Calculated properties

Compound	Case	Functional	Remark	Reverse activation barrier from the separately adsorbed products [eV]
RhCl* → Rh* + Cl* on Si-precovered Rh(211) (23.4 Si/nm²)	surface cell area 1.07 nm²	r2SCAN+rVV10//rev-vdW-DF2	the same calculation in rev-vdW-DF2 missed its lab check on clean surfaces' barriers; the surface itself rearranges; the layer rearranges into a lower form than its reference; an adsorbed state may be short-lived; the layer has a lower arrangement that the search missed; only an estimate, as no saddle converged; the slab's lower magnetic state isn't used; a reactant or product has no intact minimum; the top lies below the separated reactants or products	-0.51
surface reaction SiH₄_ads → SiH₃_ads + H_ads on Ru(0001) with 11.8 × 10¹⁴ cm⁻² of preadsorbed Si	surface cell area 1.02 nm²	rev-vdW-DF2	this method missed its lab check on clean surfaces' barriers; the surface itself rearranges; the layer rearranges into a lower form than its reference; the layer has a lower arrangement that the search missed	1.73
surface step BH₃* + F* → BH₂* + HF* on an Mo(110) slab carrying 7.1 preadsorbed F atoms per nm²	surface cell area 1.12 nm²	RPBE//rev-vdW-DF2	the layer rearranges into a higher form than its reference, and a lower one may exist; an adsorbed state may be short-lived	0.29